Relaxed structures from a DFT study of the reaction O-H* + AlMe3 → O-AlMe2* + CH4 (first ligand exchange) on dried amorphous SiO2, with strained, exposed Si and 1.4 free OH per nm²

They can include metastable forms and reference structures, such as a clean host or a free molecule. Learned potentials proposed many of the starting structures, and made any amorphous part.

A slab (AlC3H17O58Si29), relaxed in r2SCAN+rVV10 with the first 34 atoms held:
108
Lattice="12.0481 0 0 -0.1842 12.0409 0 0 0 27.5" pbc="T T F"
H 6.495 8.504 6
H 1.397 2.37 6.221
H 5.891 4.253 6.189
H 11.44 11.547 6.235
O 0.269 11.591 6.618
O 0.771 2.226 6.933
O 8.161 3.645 7.092
H 10.633 4.226 7.212
Si 6.606 3.958 7.436
Si 6.571 8.685 7.449
Si 0.771 0.764 7.654
O 7.192 10.182 7.743
H 2.94 4.14 7.884
Si 9.444 3.98 8.027
O 5.941 2.668 8.148
O 7.549 7.546 8.092
O 5.076 8.57 8.086
O 2.237 0.405 8.21
O 6.488 5.182 8.481
O 9.145 0.083 8.704
O 11.695 0.874 8.784
O 9.067 5.368 8.81
O 3.884 10.753 8.875
O 9.703 2.679 8.951
Si 7.654 6.183 8.968
Si 7.948 10.878 9
Si 3.326 0.06 9.347
Si 10.2 1.178 9.301
Si 4.285 9.267 9.312
O 8.806 9.659 9.647
O 2.968 8.441 9.835
O 6.863 11.426 10.101
O 5.329 9.28 10.562
O 2.308 11.819 10.685
Si 2.974 4.293 9.357
O 3.058 5.886 9.528
Si 5.34 2.508 9.636
O 4.485 1.143 9.652
O 4.333 3.7 10.003
O 1.743 3.637 10.207
O 7.392 6.403 10.553
Si 2.862 7.043 10.608
O 6.591 2.654 10.652
O 10.464 1.073 10.868
O 1.409 6.81 11.291
Si 9.113 9.531 11.275
O 9.173 3.244 11.547
O 4.101 7.126 11.663
O 10.528 10.168 11.724
Si 7.07 11.624 11.681
O 8.114 0.939 11.848
Si 7.735 2.516 11.76
Si 1.369 3.32 11.768
O 9.016 7.999 11.785
Si 10.458 2.29 11.926
O 11.81 3.152 11.883
Si 7.738 7.016 12.006
Si 5.049 8.424 11.958
O 7.955 10.337 12.083
Si 2.036 0.293 12.165
O 2.094 1.932 12.229
O 6.456 7.87 12.53
O 0.322 11.903 12.504
O 5.797 11.924 12.647
O 1.778 4.628 12.675
Si 1.218 6.168 12.773
O 4.318 9.39 13.016
Si 11.343 10.752 13.011
O 8.076 5.904 13.145
O 7.232 2.965 13.202
O 10.209 1.575 13.332
O 2.839 11.642 13.252
O 11.756 6.12 13.375
O 0.216 9.533 13.553
O 1.953 7.304 13.704
H 4.539 5.805 13.893
Si 3.617 10.442 14.029
O 10.264 11.312 14.149
Si 9.341 0.505 14.236
Si 6.267 0.075 14.282
O 7.701 11.701 14.314
Si 1.213 8.586 14.421
H 4.993 4.217 14.496
Si 8.323 5.643 14.733
Si 7.551 2.625 14.76
C 4.566 5.181 14.792
O 2.464 9.578 14.864
O 4.861 11.174 14.867
O 6.268 1.568 14.994
H 3.517 4.962 15.035
Si 11.426 6.364 14.969
O 9.804 6.203 15.104
O 8.83 1.722 15.255
O 7.908 4.154 15.266
O 0.118 7.793 15.395
O 7.252 6.565 15.609
H 7.331 7.524 15.583
H 5.092 8.573 15.84
O -0.022 5.187 15.902
H 0.827 5.324 16.324
Al 5.435 6.045 16.34
C 4.928 7.92 16.707
H 3.869 8.036 16.962
H 5.487 8.357 17.542
H 6.077 3.853 17.588
C 5.858 4.888 17.871
H 6.712 5.247 18.454
H 5.014 4.838 18.569

A slab (AlC3H17O58Si29), relaxed in r2SCAN+rVV10 with the first 34 atoms held:
108
Lattice="12.0481 0 0 -0.1842 12.0409 0 0 0 27.5" pbc="T T F"
H 6.495 8.504 6
H 1.397 2.37 6.221
H 5.891 4.253 6.189
H 11.44 11.547 6.235
O 0.269 11.591 6.618
O 0.771 2.226 6.933
O 8.161 3.645 7.092
H 10.633 4.226 7.212
Si 6.606 3.958 7.436
Si 6.571 8.685 7.449
Si 0.771 0.764 7.654
O 7.192 10.182 7.743
H 2.94 4.14 7.884
Si 9.444 3.98 8.027
O 5.941 2.668 8.148
O 7.549 7.546 8.092
O 5.076 8.57 8.086
O 2.237 0.405 8.21
O 6.488 5.182 8.481
O 9.145 0.083 8.704
O 11.695 0.874 8.784
O 9.067 5.368 8.81
O 3.884 10.753 8.875
O 9.703 2.679 8.951
Si 7.654 6.183 8.968
Si 7.948 10.878 9
Si 3.326 0.06 9.347
Si 10.2 1.178 9.301
Si 4.285 9.267 9.312
O 8.806 9.659 9.647
O 2.968 8.441 9.835
O 6.863 11.426 10.101
O 5.329 9.28 10.562
O 2.308 11.819 10.685
Si 2.974 4.293 9.357
O 3.059 5.886 9.527
Si 5.34 2.508 9.636
O 4.485 1.143 9.652
O 4.334 3.7 10.003
O 1.743 3.637 10.207
O 7.392 6.403 10.554
Si 2.862 7.043 10.608
O 6.591 2.653 10.651
O 10.465 1.073 10.868
O 1.409 6.81 11.291
Si 9.114 9.531 11.275
O 9.173 3.244 11.547
O 4.101 7.126 11.663
O 10.528 10.168 11.724
Si 7.071 11.624 11.681
O 8.115 0.939 11.848
Si 7.735 2.517 11.759
Si 1.369 3.32 11.768
O 9.016 7.999 11.785
Si 10.458 2.29 11.925
O 11.81 3.153 11.882
Si 7.738 7.016 12.006
Si 5.049 8.424 11.958
O 7.955 10.337 12.083
Si 2.036 0.293 12.165
O 2.093 1.932 12.229
O 6.456 7.871 12.53
O 0.322 11.902 12.504
O 5.797 11.924 12.647
O 1.778 4.628 12.675
Si 1.218 6.168 12.773
O 4.318 9.39 13.016
Si 11.343 10.752 13.011
O 8.075 5.905 13.145
O 7.232 2.966 13.201
O 10.21 1.575 13.332
O 2.839 11.642 13.251
O 11.756 6.12 13.374
O 0.215 9.533 13.553
O 1.953 7.305 13.703
H 4.559 5.793 13.898
Si 3.617 10.442 14.029
O 10.264 11.312 14.149
Si 9.341 0.506 14.236
Si 6.267 0.075 14.282
O 7.701 11.702 14.314
Si 1.213 8.586 14.42
H 4.98 4.204 14.525
Si 8.323 5.643 14.733
Si 7.551 2.626 14.759
C 4.567 5.18 14.805
O 2.464 9.579 14.863
O 4.86 11.175 14.866
O 6.267 1.569 14.994
H 3.513 4.984 15.041
Si 11.427 6.364 14.968
O 9.805 6.203 15.104
O 8.83 1.723 15.254
O 7.907 4.154 15.266
O 0.119 7.792 15.395
O 7.253 6.566 15.609
H 7.333 7.526 15.582
H 5.088 8.571 15.823
O -0.019 5.186 15.899
H 0.824 5.328 16.332
Al 5.437 6.052 16.348
C 4.932 7.93 16.701
H 3.878 8.052 16.966
H 5.502 8.377 17.523
H 6.14 3.886 17.61
C 5.867 4.909 17.889
H 6.689 5.305 18.493
H 5.009 4.82 18.565

A slab (AlC3H17O58Si29), relaxed in r2SCAN+rVV10 with the first 34 atoms held:
108
Lattice="12.0481 0 0 -0.1842 12.0409 0 0 0 27.5" pbc="T T F"
H 6.495 8.504 6
H 1.397 2.37 6.221
H 5.891 4.253 6.189
H 11.44 11.547 6.235
O 0.269 11.591 6.618
O 0.771 2.226 6.933
O 8.161 3.645 7.092
H 10.633 4.226 7.212
Si 6.606 3.958 7.436
Si 6.571 8.685 7.449
Si 0.771 0.764 7.654
O 7.192 10.182 7.743
H 2.94 4.14 7.884
Si 9.444 3.98 8.027
O 5.941 2.668 8.148
O 7.549 7.546 8.092
O 5.076 8.57 8.086
O 2.237 0.405 8.21
O 6.488 5.182 8.481
O 9.145 0.083 8.704
O 11.695 0.874 8.784
O 9.067 5.368 8.81
O 3.884 10.753 8.875
O 9.703 2.679 8.951
Si 7.654 6.183 8.968
Si 7.948 10.878 9
Si 3.326 0.06 9.347
Si 10.2 1.178 9.301
Si 4.285 9.267 9.312
O 8.806 9.659 9.647
O 2.968 8.441 9.835
O 6.863 11.426 10.101
O 5.329 9.28 10.562
O 2.308 11.819 10.685
Si 2.977 4.294 9.355
O 3.066 5.887 9.524
Si 5.34 2.507 9.635
O 4.485 1.142 9.652
O 4.335 3.7 10.004
O 1.745 3.638 10.204
O 6.594 2.648 10.649
O 7.392 6.403 10.554
Si 2.863 7.042 10.607
O 10.463 1.074 10.869
O 1.41 6.8 11.286
Si 9.114 9.532 11.274
O 9.173 3.245 11.546
O 4.101 7.125 11.663
O 10.53 10.169 11.719
Si 7.07 11.624 11.682
Si 7.735 2.517 11.759
Si 1.374 3.322 11.765
O 9.016 8 11.785
O 8.115 0.939 11.859
Si 10.46 2.293 11.923
O 11.812 3.155 11.882
Si 7.735 7.02 12.007
Si 5.046 8.426 11.958
O 7.958 10.339 12.083
Si 2.035 0.294 12.164
O 2.094 1.932 12.227
O 6.454 7.875 12.53
O 0.318 11.909 12.5
O 5.795 11.923 12.644
O 1.784 4.625 12.675
Si 1.222 6.166 12.773
O 4.311 9.393 13.012
Si 11.342 10.755 13.006
O 8.071 5.91 13.148
O 7.229 2.974 13.198
O 10.214 1.587 13.336
O 2.834 11.643 13.253
O 11.757 6.108 13.369
O 0.215 9.541 13.552
O 1.95 7.314 13.691
H 4.67 5.654 13.913
Si 3.61 10.441 14.031
O 10.258 11.318 14.138
Si 9.334 0.509 14.227
Si 6.261 0.074 14.28
O 7.696 11.703 14.316
Si 1.207 8.585 14.419
H 4.929 4.103 14.709
Si 8.316 5.646 14.735
Si 7.541 2.629 14.755
C 4.585 5.13 14.872
O 2.457 9.58 14.864
O 4.855 11.177 14.865
O 6.263 1.569 14.989
Si 11.434 6.36 14.964
H 3.51 5.046 15.075
O 9.809 6.175 15.108
O 8.826 1.729 15.249
O 7.907 4.153 15.269
O 0.102 7.792 15.379
O 7.263 6.57 15.622
H 7.336 7.53 15.592
H 5.129 8.558 15.697
O 0.109 5.267 15.912
H 11.754 4.404 16.02
Al 5.438 6.079 16.378
C 4.96 7.982 16.617
H 3.91 8.141 16.874
H 5.544 8.468 17.407
H 6.309 4.038 17.738
C 5.888 5.022 17.974
H 4.998 4.831 18.583
H 6.606 5.526 18.629

A slab (AlC3H17O58Si29), relaxed in r2SCAN+rVV10 with the first 34 atoms held:
108
Lattice="12.0481 0 0 -0.1842 12.0409 0 0 0 27.5" pbc="T T F"
H 6.495 8.504 6
H 1.397 2.37 6.221
H 5.891 4.253 6.189
H 11.44 11.547 6.236
O 0.269 11.59 6.618
O 0.771 2.226 6.933
O 8.161 3.645 7.092
H 10.634 4.226 7.212
Si 6.606 3.958 7.436
Si 6.571 8.685 7.449
Si 0.771 0.764 7.654
O 7.192 10.182 7.744
H 2.94 4.14 7.884
Si 9.444 3.98 8.027
O 5.941 2.668 8.148
O 7.549 7.546 8.092
O 5.076 8.57 8.086
O 2.237 0.405 8.21
O 6.488 5.182 8.481
O 9.145 0.083 8.704
O 11.695 0.874 8.784
O 9.067 5.368 8.81
O 3.884 10.753 8.875
O 9.703 2.679 8.951
Si 7.654 6.183 8.968
Si 7.948 10.878 9
Si 3.326 0.06 9.346
Si 10.2 1.178 9.301
Si 4.285 9.267 9.312
O 8.806 9.659 9.647
O 2.968 8.441 9.835
O 6.863 11.426 10.101
O 5.329 9.28 10.562
O 2.308 11.819 10.685
Si 2.978 4.294 9.356
O 3.067 5.887 9.524
Si 5.341 2.506 9.636
O 4.485 1.142 9.651
O 4.336 3.699 10.004
O 1.745 3.639 10.204
O 6.595 2.644 10.648
O 7.392 6.404 10.553
Si 2.863 7.042 10.607
O 10.463 1.073 10.869
O 1.41 6.799 11.286
Si 9.114 9.532 11.274
O 9.173 3.243 11.546
O 4.101 7.126 11.664
O 10.529 10.17 11.718
Si 7.07 11.623 11.682
Si 7.736 2.516 11.76
Si 1.373 3.322 11.765
O 9.016 8 11.785
O 8.117 0.938 11.862
Si 10.461 2.293 11.922
O 11.812 3.156 11.88
Si 7.736 7.019 12.006
Si 5.046 8.425 11.959
O 7.956 10.338 12.084
Si 2.035 0.294 12.164
O 2.094 1.933 12.226
O 6.455 7.873 12.531
O 0.318 11.909 12.5
O 5.794 11.924 12.644
O 1.783 4.625 12.676
Si 1.222 6.166 12.774
O 4.314 9.393 13.014
Si 11.341 10.755 13.006
O 8.074 5.909 13.146
O 7.228 2.975 13.197
O 10.218 1.588 13.336
O 2.834 11.644 13.252
O 11.757 6.108 13.371
O 0.212 9.54 13.552
O 1.949 7.315 13.691
H 4.772 5.596 13.844
Si 3.61 10.442 14.031
O 10.256 11.318 14.136
Si 9.332 0.511 14.223
Si 6.26 0.076 14.28
O 7.694 11.705 14.316
Si 1.206 8.586 14.419
H 4.911 4.063 14.702
Si 8.314 5.647 14.733
Si 7.539 2.631 14.754
C 4.61 5.111 14.813
O 2.454 9.583 14.861
O 4.853 11.18 14.865
O 6.262 1.571 14.989
H 3.522 5.084 14.954
Si 11.432 6.362 14.965
O 9.807 6.177 15.109
O 8.825 1.731 15.245
O 7.904 4.155 15.268
O 0.102 7.793 15.379
O 7.256 6.569 15.616
H 7.298 7.53 15.557
H 5.069 8.52 15.631
O 0.103 5.268 15.916
H 11.744 4.407 16.025
Al 5.423 6.061 16.34
C 4.928 7.961 16.565
H 3.881 8.108 16.843
H 5.52 8.472 17.333
H 6.275 4.033 17.734
C 5.839 5.014 17.95
H 4.931 4.821 18.531
H 6.53 5.531 18.623

A slab (AlC2H13O58Si29), relaxed in r2SCAN+rVV10 with the first 34 atoms held:
103
Lattice="12.0481 0 0 -0.1842 12.0409 0 0 0 27.5" pbc="T T F"
H 6.495 8.504 6
H 1.397 2.37 6.221
H 5.891 4.253 6.189
H 11.44 11.547 6.235
O 0.269 11.591 6.618
O 0.771 2.226 6.933
O 8.161 3.645 7.092
H 10.633 4.226 7.212
Si 6.606 3.958 7.436
Si 6.571 8.685 7.449
Si 0.771 0.764 7.654
O 7.192 10.182 7.743
H 2.94 4.14 7.884
Si 9.444 3.98 8.027
O 5.941 2.668 8.148
O 7.549 7.546 8.092
O 5.076 8.57 8.086
O 2.237 0.405 8.21
O 6.488 5.182 8.481
O 9.145 0.083 8.704
O 11.695 0.874 8.784
O 9.067 5.368 8.81
O 3.884 10.753 8.875
O 9.703 2.679 8.951
Si 7.654 6.183 8.968
Si 7.948 10.878 9
Si 3.326 0.06 9.347
Si 10.2 1.178 9.301
Si 4.285 9.267 9.312
O 8.806 9.659 9.647
O 2.968 8.441 9.835
O 6.863 11.426 10.101
O 5.329 9.28 10.562
O 2.308 11.819 10.685
Si 3.014 4.324 9.352
O 3.217 5.913 9.448
O 4.492 1.131 9.647
Si 5.346 2.493 9.633
O 4.327 3.669 10.017
O 1.762 3.801 10.274
O 6.592 2.645 10.643
O 7.408 6.402 10.557
Si 2.931 7.019 10.563
O 10.461 1.081 10.869
O 1.468 6.654 11.163
Si 9.108 9.535 11.28
O 9.158 3.256 11.526
O 4.118 7.119 11.666
O 10.516 10.197 11.723
Si 7.067 11.627 11.683
O 8.114 0.943 11.849
Si 7.729 2.521 11.758
Si 1.346 3.336 11.774
O 9.025 8.004 11.782
Si 10.436 2.306 11.915
O 11.795 3.167 11.852
Si 7.759 7.006 12.024
Si 5.067 8.424 11.96
O 7.945 10.339 12.085
Si 2.023 0.305 12.155
O 2.107 1.956 12.17
O 6.465 7.862 12.523
O 0.298 11.957 12.477
O 5.784 11.938 12.636
Si 1.142 6.235 12.681
O 1.671 4.615 12.846
O 4.32 9.392 13.008
Si 11.322 10.803 13.004
O 7.212 2.976 13.19
O 8.103 5.897 13.156
O 11.651 6.288 13.15
O 2.816 11.643 13.242
O 10.19 1.624 13.335
O 1.905 7.378 13.56
O 0.218 9.617 13.559
Si 3.605 10.441 14.015
O 10.248 11.364 14.138
Si 9.318 0.545 14.235
Si 6.249 0.092 14.274
O 7.683 11.735 14.305
Si 1.177 8.607 14.389
H 0.473 1.902 14.546
Si 7.52 2.659 14.757
Si 8.333 5.685 14.775
Si 11.473 6.308 14.816
H 4.27 4.196 14.869
H 3.662 5.855 14.938
O 2.468 9.555 14.851
O 4.84 11.186 14.855
H 2.163 1.589 14.985
O 6.236 1.59 14.982
Al 1.725 4.141 14.979
O 9.895 6.041 15.104
C 1.308 2.246 15.162
O 8.802 1.759 15.253
O 7.818 4.182 15.276
C 3.516 4.844 15.331
O 0.085 7.772 15.307
O 0.358 5.149 15.371
O 7.474 6.766 15.616
H 6.547 6.572 15.768
H 0.998 2.092 16.203
H 3.734 4.873 16.404

A slab (AlC2H13O58Si29), relaxed in r2SCAN+rVV10 with the first 34 atoms held:
103
Lattice="12.0481 0 0 -0.1842 12.0409 0 0 0 27.5" pbc="T T F"
H 6.495 8.504 6
H 1.397 2.37 6.221
H 5.891 4.253 6.189
H 11.44 11.547 6.235
O 0.269 11.591 6.618
O 0.771 2.226 6.933
O 8.161 3.645 7.092
H 10.633 4.226 7.212
Si 6.606 3.958 7.436
Si 6.571 8.685 7.449
Si 0.771 0.764 7.654
O 7.192 10.182 7.743
H 2.94 4.14 7.884
Si 9.444 3.98 8.027
O 5.941 2.668 8.148
O 7.549 7.546 8.092
O 5.076 8.57 8.086
O 2.237 0.405 8.21
O 6.488 5.182 8.481
O 9.145 0.083 8.704
O 11.695 0.874 8.784
O 9.067 5.368 8.81
O 3.884 10.753 8.875
O 9.703 2.679 8.951
Si 7.654 6.183 8.968
Si 7.948 10.878 9
Si 3.326 0.06 9.347
Si 10.2 1.178 9.301
Si 4.285 9.267 9.312
O 8.806 9.659 9.647
O 2.968 8.441 9.835
O 6.863 11.426 10.101
O 5.329 9.28 10.562
O 2.308 11.819 10.685
Si 3.014 4.323 9.351
O 3.217 5.912 9.449
O 4.492 1.13 9.647
Si 5.346 2.492 9.633
O 4.33 3.67 10.017
O 1.763 3.795 10.27
O 6.594 2.637 10.641
O 7.406 6.402 10.557
Si 2.933 7.019 10.564
O 10.452 1.075 10.87
O 1.471 6.655 11.166
Si 9.111 9.536 11.278
O 9.156 3.252 11.529
O 4.123 7.118 11.664
O 10.52 10.194 11.72
Si 7.065 11.626 11.684
Si 7.724 2.523 11.763
O 11.793 3.16 11.841
Si 1.344 3.333 11.771
O 9.026 8.006 11.782
O 8.107 0.944 11.869
Si 10.435 2.302 11.914
Si 7.759 7.008 12.02
Si 5.067 8.424 11.961
O 7.95 10.342 12.086
Si 2.023 0.304 12.156
O 2.105 1.954 12.172
O 6.472 7.873 12.523
O 0.298 11.954 12.478
O 5.781 11.93 12.637
Si 1.143 6.23 12.683
O 1.662 4.61 12.84
O 4.32 9.391 13.008
Si 11.322 10.801 13.004
O 7.201 2.992 13.187
O 8.108 5.91 13.159
O 11.65 6.286 13.15
O 2.816 11.642 13.243
O 10.194 1.619 13.334
O 1.904 7.374 13.564
O 0.213 9.614 13.564
Si 3.602 10.438 14.016
O 10.237 11.358 14.132
Si 9.309 0.544 14.228
Si 6.244 0.092 14.275
O 7.677 11.723 14.318
Si 1.176 8.603 14.391
H 0.407 1.893 14.526
H 4.216 4.172 14.719
Si 7.511 2.668 14.754
Si 8.322 5.684 14.778
Si 11.471 6.305 14.815
O 2.465 9.554 14.851
O 4.84 11.181 14.858
H 2.081 1.552 15
O 6.232 1.591 14.973
Al 1.698 4.109 14.993
H 3.656 5.808 15.046
O 9.889 6.057 15.104
O 8.792 1.76 15.24
C 1.234 2.223 15.159
O 7.829 4.184 15.276
C 3.506 4.759 15.314
O 0.081 7.77 15.309
O 0.346 5.142 15.374
O 7.363 6.667 15.631
H 7.55 7.607 15.625
H 0.899 2.075 16.194
H 3.812 4.65 16.358

A slab (AlC2H13O58Si29), relaxed in r2SCAN+rVV10 with the first 34 atoms held:
103
Lattice="12.0481 0 0 -0.1842 12.0409 0 0 0 27.5" pbc="T T F"
H 6.495 8.504 6
H 1.397 2.37 6.221
H 5.891 4.253 6.189
H 11.44 11.547 6.236
O 0.269 11.59 6.618
O 0.771 2.226 6.933
O 8.161 3.645 7.092
H 10.634 4.226 7.212
Si 6.606 3.958 7.436
Si 6.571 8.685 7.449
Si 0.771 0.764 7.654
O 7.192 10.182 7.744
H 2.94 4.14 7.884
Si 9.444 3.98 8.027
O 5.941 2.668 8.148
O 7.549 7.546 8.092
O 5.076 8.57 8.086
O 2.237 0.405 8.21
O 6.488 5.182 8.481
O 9.145 0.083 8.704
O 11.695 0.874 8.784
O 9.067 5.368 8.81
O 3.884 10.753 8.875
O 9.703 2.679 8.951
Si 7.654 6.183 8.968
Si 7.948 10.878 9
Si 3.326 0.06 9.346
Si 10.2 1.178 9.301
Si 4.285 9.267 9.312
O 8.806 9.659 9.647
O 2.968 8.441 9.835
O 6.863 11.426 10.101
O 5.329 9.28 10.562
O 2.308 11.819 10.685
Si 3.013 4.323 9.351
O 3.216 5.912 9.449
O 4.492 1.13 9.647
Si 5.345 2.492 9.633
O 4.328 3.67 10.017
O 1.762 3.795 10.268
O 6.593 2.637 10.641
O 7.408 6.401 10.558
Si 2.933 7.019 10.563
O 10.453 1.076 10.87
O 1.471 6.657 11.167
Si 9.11 9.535 11.278
O 9.155 3.252 11.531
O 4.123 7.117 11.664
O 10.519 10.194 11.719
Si 7.065 11.626 11.684
Si 7.724 2.522 11.763
O 11.793 3.162 11.843
Si 1.344 3.334 11.771
O 9.026 8.005 11.784
O 8.109 0.943 11.868
Si 10.435 2.302 11.914
Si 7.758 7.008 12.023
Si 5.066 8.424 11.96
O 7.949 10.341 12.086
Si 2.023 0.305 12.155
O 2.104 1.954 12.171
O 6.471 7.873 12.523
O 0.299 11.952 12.478
O 5.782 11.931 12.637
Si 1.147 6.229 12.684
O 1.666 4.61 12.838
O 4.316 9.394 13.003
Si 11.323 10.8 13.003
O 7.2 2.989 13.188
O 8.106 5.912 13.164
O 11.655 6.283 13.153
O 2.816 11.645 13.244
O 10.195 1.618 13.334
O 1.908 7.372 13.566
O 0.213 9.61 13.562
Si 3.602 10.439 14.015
O 10.238 11.356 14.133
Si 9.31 0.543 14.227
Si 6.245 0.091 14.274
O 7.678 11.722 14.317
Si 1.177 8.602 14.39
H 0.411 1.894 14.512
H 4.208 4.231 14.643
Si 7.512 2.666 14.754
Si 8.327 5.682 14.782
Si 11.477 6.303 14.817
O 2.464 9.556 14.85
O 4.84 11.18 14.857
H 2.078 1.546 15.006
O 6.233 1.589 14.976
Al 1.703 4.104 15.001
O 9.895 6.052 15.106
O 8.793 1.758 15.24
C 1.231 2.219 15.157
H 3.643 5.818 15.159
O 7.83 4.182 15.275
C 3.513 4.744 15.319
O 0.085 7.768 15.31
O 0.354 5.141 15.379
O 7.379 6.667 15.644
H 7.616 7.594 15.697
H 0.882 2.067 16.186
H 3.854 4.527 16.337

A slab (AlC2H13O58Si29), relaxed in r2SCAN+rVV10 with the first 34 atoms held:
103
Lattice="12.0481 0 0 -0.1842 12.0409 0 0 0 27.5" pbc="T T F"
H 6.495 8.504 6
H 1.397 2.37 6.221
H 5.891 4.253 6.189
H 11.44 11.547 6.236
O 0.269 11.59 6.618
O 0.771 2.226 6.933
O 8.161 3.645 7.092
H 10.634 4.226 7.212
Si 6.606 3.958 7.436
Si 6.571 8.685 7.449
Si 0.771 0.764 7.654
O 7.192 10.182 7.744
H 2.94 4.14 7.884
Si 9.444 3.98 8.027
O 5.941 2.668 8.148
O 7.549 7.546 8.092
O 5.076 8.57 8.086
O 2.237 0.405 8.21
O 6.488 5.182 8.481
O 9.145 0.083 8.704
O 11.695 0.874 8.784
O 9.067 5.368 8.81
O 3.884 10.753 8.875
O 9.703 2.679 8.951
Si 7.654 6.183 8.968
Si 7.948 10.878 9
Si 3.326 0.06 9.346
Si 10.2 1.178 9.301
Si 4.285 9.267 9.312
O 8.806 9.659 9.647
O 2.968 8.441 9.835
O 6.863 11.426 10.101
O 5.329 9.28 10.562
O 2.308 11.819 10.685
Si 3.013 4.323 9.352
O 3.216 5.912 9.448
O 4.492 1.13 9.648
Si 5.346 2.493 9.633
O 4.328 3.669 10.018
O 1.762 3.799 10.273
O 6.593 2.643 10.643
O 7.408 6.402 10.557
Si 2.931 7.019 10.562
O 10.462 1.081 10.869
O 1.466 6.659 11.161
Si 9.108 9.534 11.28
O 9.159 3.254 11.53
O 4.118 7.117 11.665
O 10.516 10.196 11.722
Si 7.067 11.626 11.683
Si 7.729 2.519 11.759
Si 1.346 3.336 11.775
O 9.024 8.003 11.782
O 8.115 0.942 11.852
Si 10.438 2.304 11.917
O 11.795 3.168 11.854
Si 7.759 7.006 12.024
Si 5.066 8.423 11.959
O 7.945 10.337 12.085
Si 2.023 0.304 12.155
O 2.105 1.955 12.17
O 6.464 7.861 12.523
O 0.299 11.955 12.481
O 5.784 11.936 12.636
Si 1.14 6.236 12.678
O 1.672 4.618 12.841
O 4.317 9.391 13.006
Si 11.322 10.8 13.005
O 11.648 6.288 13.147
O 7.208 2.976 13.188
O 8.1 5.896 13.156
O 2.816 11.642 13.243
O 10.195 1.621 13.336
O 1.907 7.371 13.563
O 0.217 9.611 13.558
Si 3.603 10.439 14.015
O 10.247 11.361 14.139
Si 9.318 0.543 14.234
Si 6.249 0.089 14.274
O 7.683 11.733 14.306
H 4.042 5.228 14.435
Si 1.177 8.602 14.389
H 0.564 1.908 14.584
Si 7.517 2.657 14.755
Si 8.329 5.684 14.775
Si 11.47 6.305 14.812
O 2.467 9.552 14.85
O 4.84 11.182 14.855
H 2.276 1.643 14.966
O 6.234 1.587 14.982
Al 1.755 4.18 14.989
O 9.891 6.039 15.102
O 8.8 1.758 15.249
C 1.409 2.272 15.175
O 7.812 4.181 15.275
O 0.086 7.765 15.307
C 3.507 4.979 15.359
O 0.35 5.139 15.364
O 7.472 6.765 15.617
H 6.543 6.579 15.764
H 4.14 4.286 15.923
H 3.425 5.902 15.941
H 1.138 2.104 16.225
